| crystal | space group | theory | result |
|---|---|---|---|
| Rb$_{2}$S$_{3}$V | No. 63 | r2SCAN+rVV10 | average volume per atom 27.2 Å3/atom |
| F$_{6}$HfIn$_{2}$ | No. 164 | DFT (r2SCAN) | conduction-band effective mass parallel to the ab plane 0.52 m₀; electron effective mass along c 1.5 m₀ |